Simulation summary

Within PW91, a sheet of GeBi2Te4 (under +1% of biaxial strain in its plane) is found to have a conduction band minimum below the vacuum level of 4.28 eV.